Computed values

With r2SCAN+rVV10, we obtain for amorphous Sb13As6Ge6Se75 (remark: a learned potential made the glass) a harmonic heat capacity at 500 K of 0.292 J/g·K and a harmonic heat capacity at 600 K of 0.294 J/g·K.